- the gas-phase ligand exchange WH2Cp2 + Zn(C2H5)2 → WH(C2H5)Cp2 + ZnH(C2H5): PBE0-D3(BJ)//ωB97X-D3(BJ) (remark: not checked against measurements; part of the path wasn't followed, so the barrier may be higher) relative enthalpy ΔH of the singlet TS at 298 K (separated reactants as zero) 118.7 kJ/mol
- gas-phase oxidative addition Rh(EtCp) + SiH2Cl2 → Rh(SiH2Cl)(EtCp)Cl: PW6B95-D3(BJ)//ωB97X-D3(BJ) (remark: the same calculation in ωB97M-V missed its lab check on activation energies) enthalpy of the singlet transition state for step 2 of 2 relative to the separated reactants at 298 K -134.3 kJ/mol
- addition WO2Cl2(g) + HCHO(g) → W(HCOO)(OH)Cl2(g): PW6B95-D3(BJ)//ωB97X-D3(BJ) (remark: not checked against measurements; strong spin-orbit coupling is left out) enthalpy of the singlet transition state for step 1 of 2 relative to the separated reactants at 298 K 38.4 kJ/mol
- gas-phase silylation Ru(EtCp)2 + SiH4 → Ru(EtCp)(SiH3) + EtCpH, EtCpH: 1-ethylcyclopentadiene: PW6B95-D3(BJ)//ωB97X-D3(BJ) (remark: not checked against measurements) enthalpy of the singlet transition state for step 2 of 2 relative to the separated reactants at 298 K 151.9 kJ/mol
- gas-phase reaction of Ir(acac)(CO)2 with SiCl4 to give IrCl(CO)2 and SiCl3OC(CH3)(CHC(CH3)(O)) by ligand exchange, acac: acetylacetonate: ωB97M-V//ωB97X-D3(BJ) (remark: not checked against measurements) enthalpy of the singlet transition state for step 2 of 2 relative to the separated reactants at 298 K 44.1 kJ/mol
- the gas-phase ligand exchange Ir(MeCp)(chd) + AlCl3 → Ir(chd)Cl + Al(MeCp)Cl2, chd: 1,3-cyclohexadiene: PW6B95-D3(BJ)//ωB97X-D3(BJ) (remark: not checked against measurements) enthalpy of the singlet transition state for step 1 of 2 relative to the separated reactants at 298 K 3.3 kJ/mol
- gas-phase ligand-exchange reaction RhCl3 + BH3 → RhHCl2 + BH2Cl: CCSD(T)//ωB97X-D3(BJ) (remark: not checked against measurements; a ground state's spin is unsure; part of the path wasn't followed, so the barrier may be higher; its basis overbinds saddles with such heavy atoms, so the barrier is probably too low) enthalpy of the singlet transition state for step 1 of 2 relative to the separated reactants at 298 K -139.1 kJ/mol
- gas-phase reaction Al(CH3)3 + Si(OH)3(Si(OH)3) → Al(Si(OH)3)(CH3)2 + Si(OH)3(CH3), second reactant: a molecular model of an oxygen vacancy, which is an Si-Si bond; surface modeled: silica: r2SCAN-D4//ωB97X-D3(BJ) (remark: not checked against measurements; another of the model's groups binds in the highest saddle, which may lie too low) enthalpy of the singlet transition state for step 1 of 2 relative to the separated reactants at 298 K 19.1 kJ/mol
- the gas-phase ligand exchange MoOCl4 + AlI3 → MoOCl3I + AlClI2: PBE0-D3(BJ)//ωB97X-D3(BJ) (remark: not checked against measurements; the saddle lies below the separated products; part of the path wasn't followed, so the barrier may be higher) relative enthalpy ΔH of the singlet TS at 298 K (separated reactants as zero) -45.4 kJ/mol
- gas-phase ligand-exchange reaction MoOCl4 + AlH(CH3)2 → MoH(O)Cl3 + Al(CH3)2Cl: CCSD(T)//ωB97X-D3(BJ) (remark: not checked against measurements; a lower saddle may exist; its basis overbinds saddles with such heavy atoms, so the barrier is probably too low) enthalpy of the singlet transition state for step 2 of 2 relative to the separated reactants at 298 K -110.0 kJ/mol
- gas-phase reaction HN(CH3)2 + SiCl(OSiH3)3 → HCl + Si(OSiH3)3(N(CH3)2), second reactant: a molecular model of a chloride; surface modeled: silica: PW6B95-D3(BJ)//ωB97X-D3(BJ) (remark: not checked against measurements) enthalpy of the singlet transition state for step 2 of 2 relative to the separated reactants at 298 K -7.0 kJ/mol
- gas-phase abstraction reaction of RhCl(CO)2 with SiCl3 to give Rh(CO)2 and SiCl4: ωB97M-V//ωB97X-D3(BJ) (remark: this method missed its lab check on activation energies; the saddle lies below the separated products; part of the path wasn't followed, so the barrier may be higher) transition-state enthalpy at 298 K (relative to the separated reactants, doublet path) -131.4 kJ/mol
- gas-phase reaction Hf(CH3O)3Cp + cyclo[OSiH2OSiH2] → Hf(OSiH2OSiH2OCH3)(CH3O)2Cp, second reactant: a molecular model of a siloxane ring of two Si; surface modeled: silica: PW6B95-D3(BJ)//ωB97X-D3(BJ) (remark: not checked against measurements) enthalpy of the singlet transition state for step 2 of 2 relative to the separated reactants at 298 K -108.6 kJ/mol
- gas-phase ligand exchange Mo(N(CH3)2)4 + BH3 → MoH(N(CH3)2)3 + BH2N(CH3)2: PW6B95-D3(BJ)//ωB97X-D3(BJ) (remark: not checked against measurements) enthalpy of the singlet transition state for step 2 of 2 relative to the separated reactants at 298 K -98.3 kJ/mol
- gas-phase reaction Hf(CH3O)(MeCp)2(CH3) + Si(NH2)4 → Hf(MeCp)2(CH3)(NH2) + Si(NH2)3(OCH3), second reactant: a molecular model of an amino group; surface modeled: silicon nitride: PW6B95-D3(BJ)//ωB97X-D3(BJ) (remark: not checked against measurements) enthalpy of the singlet transition state for step 2 of 2 relative to the separated reactants at 298 K 31.1 kJ/mol
- gas-phase reaction CoCp(CO)2 + Si(CH3)(OSiH3)3 → Co(CH3)(CO)2 + Si(OSiH3)3(cyclo[CHCHCHCHCH]), second reactant: a molecular model of a methyl; surface modeled: a low-k organosilicate: PW6B95-D3(BJ)//ωB97X-D3(BJ) (remark: not checked against measurements) enthalpy of the singlet transition state for step 2 of 2 relative to the separated reactants at 298 K 259.3 kJ/mol
- NbF5 + Si2H6 → Nb(SiH3)F4 + SiH3F (silylation, gas phase): CCSD(T)//ωB97X-D3(BJ) (remark: not checked against measurements; part of the path wasn't followed, so the barrier may be higher; its basis overbinds saddles with such heavy atoms, so the barrier is probably too low) relative enthalpy ΔH of the singlet TS at 298 K (separated reactants as zero) 93.8 kJ/mol
- gas-phase ligand exchange Rh(acac)3 + BH3 → RhH(acac)2 + BH2OC(CH3)(CHC(CH3)(O)), acac: acetylacetonate: ωB97M-V//ωB97X-D3(BJ) (remark: not checked against measurements) enthalpy of the singlet transition state for step 1 of 2 relative to the separated reactants at 298 K 3.3 kJ/mol
- gas-phase oxidative addition Ru(C2H5)Cp(CO) + CH4 → RuH(C2H5)(CH3)Cp(CO): PBE0-D3(BJ)//ωB97X-D3(BJ) (remark: the same calculation in ωB97M-V missed its lab check on activation energies; a lower saddle may exist) enthalpy of the singlet transition state for step 1 of 2 relative to the separated reactants at 298 K 58.1 kJ/mol
- gas-phase ligand-exchange reaction TiBr4 + BCl3 → TiBr3Cl + BBrCl2: PW6B95-D3(BJ)//ωB97X-D3(BJ) (remark: not checked against measurements) enthalpy of the singlet transition state for step 1 of 2 relative to the separated reactants at 298 K 33.2 kJ/mol
- gas-phase silylation Rh(C2H4)2(acac) + SiH4 → Rh(C2H4)2(SiH3) + Hacac, Hacac: acetylacetone (enol), acac: acetylacetonate: PW6B95-D3(BJ)//ωB97X-D3(BJ) (remark: not checked against measurements) enthalpy of the singlet transition state for step 1 of 2 relative to the separated reactants at 298 K 27.5 kJ/mol
- gas-phase reaction between AlF3 and SiH2 yielding the insertion product Al(SiH2F)F2: ωB97M-V//ωB97X-D3(BJ) (remark: this method missed its lab check on activation energies) enthalpy of the singlet transition state for step 2 of 2 relative to the separated reactants at 298 K -130.7 kJ/mol
- addition MoO2Br2(g) + NH3(g) → Mo(NH2O)(OH)Br2(g): ωB97M-V//ωB97X-D3(BJ) (remark: not checked against measurements; part of the path wasn't followed, so the barrier may be higher) ΔHTS (T = 298 K, triplet, step 2/2, rel. to separated reactants) 264.2 kJ/mol
- gas-phase protolysis Ru(dmpd)2 + HCl → Ru(dmpd)Cl + Hdmpd, Hdmpd: 2,4-dimethyl-1,3-pentadiene, dmpd: 2,4-dimethylpentadienyl: PW6B95-D3(BJ)//ωB97X-D3(BJ) (remark: the same calculation in ωB97M-V missed its lab check on activation energies) enthalpy of the singlet transition state for step 1 of 2 relative to the separated reactants at 298 K 27.7 kJ/mol
- the gas-phase ligand exchange Pt(MeCp)(CH3)3 + AlH(CH3)2 → PtH(MeCp)(CH3)2 + Al(CH3)3: PW6B95-D3(BJ)//ωB97X-D3(BJ) (remark: not checked against measurements) enthalpy of the singlet transition state for step 2 of 2 relative to the separated reactants at 298 K -1.4 kJ/mol
- gas-phase ligand exchange Ir(CH2CHCHCH2)Cp + AlH3 → IrH(CH2CHCHCH2) + AlH2Cp: PW6B95-D3(BJ)//ωB97X-D3(BJ) (remark: not checked against measurements; one step's saddle wasn't found in DFT) enthalpy of the singlet transition state for step 1 of 2 relative to the separated reactants at 298 K 24.4 kJ/mol
- the gas-phase silylation Ir(C2H4)2Cp + SiH4 → Ir(C2H4)2(SiH3) + CpH: PBE0-D3(BJ)//ωB97X-D3(BJ) (remark: not checked against measurements) enthalpy of the singlet transition state for step 1 of 2 relative to the separated reactants at 298 K 96.9 kJ/mol
- gas-phase reaction MoO2Br2 + Si(OCH3)(OSiH3)3 → MoO2(CH3O)Br + SiBr(OSiH3)3, second reactant: a molecular model of a methoxy group; surface modeled: silica: PBE0-D3(BJ)//ωB97X-D3(BJ) (remark: not checked against measurements; part of the path wasn't followed, so the barrier may be higher) relative enthalpy ΔH of the singlet TS at 298 K (separated reactants as zero) 65.2 kJ/mol
- gas-phase oxidative addition NbCp(CO)3 + SiH4 → NbH(SiH3)Cp(CO)3: ωB97M-V//ωB97X-D3(BJ) (remark: this method missed its lab check on activation energies) enthalpy of the singlet transition state for step 2 of 2 relative to the separated reactants at 298 K -76.0 kJ/mol
- addition MoO2Cl2(g) + NH3(g) → Mo(NH2O)(OH)Cl2(g): r2SCAN-D4//ωB97X-D3(BJ) (remark: not checked against measurements; spin-contaminated; part of the path wasn't followed, so the barrier may be higher) enthalpy of the singlet transition state for step 1 of 2 relative to the separated reactants at 298 K 256.8 kJ/mol
- the gas-phase ligand exchange Nb((CH3)3CN)(N(CH3)2)3 + AlH3 → NbH((CH3)3CN)(N(CH3)2)2 + AlH2(N(CH3)2): ωB97M-V//ωB97X-D3(BJ) (remark: not checked against measurements) enthalpy of the singlet transition state for step 2 of 2 relative to the separated reactants at 298 K -116.0 kJ/mol
- the gas-phase oxidative addition Co(CH2CHCH2)(CO)2 + SiH4 → CoH(CH2CHCH2)(SiH3)(CO)2: PW6B95-D3(BJ)//ωB97X-D3(BJ) (remark: the same calculation in ωB97M-V missed its lab check on activation energies; part of the path wasn't followed, so the barrier may be higher) relative enthalpy ΔH of the singlet TS at 298 K (separated reactants as zero) -1.0 kJ/mol